Simulation summary

Within r2SCAN+rVV10, single-layer SnTe with the SnS-type structure (at +2% strain along the zigzag axis with the other axis held, relaxed from a polar start) (remark: not checked against measurements) is found to have a shortest Sn–Te bond length for 5-coordinate Sn of 2.89 Å and a maximum Sn–Te bond length for Sn with coordination number 5 of 3.43 Å.